First-principles data

Formula	Space group	Case	Method	Remark	Result
interstitial tin impurity in amorphous hydrogenated carbon (a-C:H, 36% H)	-	in the +2 charge state, mean over the most stable site of each cell	DFT (r2SCAN)	the glass is a bond-switching model; charge or spin leaves the guest in some cells	electrons lost by Sn according to Bader charge analysis 1.17 e; total magnetic moment 0.0 Bohr magnetons
TaN	P-6m2, #187	point defect Sn<sub>N</sub>	DFT (r2SCAN)	-	QTAIM atomic charge q(Sn) -0.65 e; Sn site moment, m(Sn) 0 Bohr magnetons; relaxation volume 21.3 Å3; shortest tin-tantalum distance 2.44 Å; shortest tin-nitrogen distance 2.97 Å
PtAl<sub>2</sub>	Fm-3m, #225	vacancy-assisted tin migration, on the Al sublattice, in a pair with one Al vacancy	DFT (r2SCAN)	-	Q<sub>Bader</sub>(Sn), lowest-energy state 0.58 e; magnetic moment of Sn in the lowest-energy state 0 Bohr magnetons; relaxation volume in the lowest-energy state 2.6 Å3; minimum Sn-Pt distance in the ground state 2.63 Å; minimum Sn-Al distance in the ground state 2.98 Å
IrO2	P42/mnm	Sn migration by the interstitial mechanism	DFT (r2SCAN)	-	net Bader charge of the Sn atom in the transition state 2.23 e; magnetic moment of Sn at the transition state 0 Bohr magnetons; transition-state relaxation volume 18.3 Å3; closest Sn-O contact in the saddle-point configuration 2.04 Å; closest Sn-Ir contact in the saddle-point configuration 2.49 Å